| crystal | space group | functional | remark | computed energy gap [eV] |
|---|---|---|---|---|
| Nd8Cr7RhO24 | P-1 | r2SCAN+U | 4f levels left out | 1.9 |
| rhombohedral CoSc7Br12 | No. 148 | HSE06 | - | 0.7 |
| Ag4SnSe5 | P1 | r2SCAN | - | 0.8 |
| rhombohedral ErBiTe3 | No. 160 | HSE06 | 4f levels left out | 1.4 |
| hexagonal Zr6CoIn2 | No. 189 | r2SCAN | - | 0.0 |
| orthorhombic AgMg2AlSe4 | No. 31 | G0W0 with spin-orbit coupling | - | 3.6 |
| tetragonal KZn4As2P | No. 123 | HSE06 | - | 0.7 |
| HoThNi2 | Amm2 | r2SCAN | 4f levels left out | 0.0 |